## rhombohedral Co₄GaSn₃ [R3, rhombohedral], (0001) surface
r2SCAN results
surface energy σ: 1.08 J m-2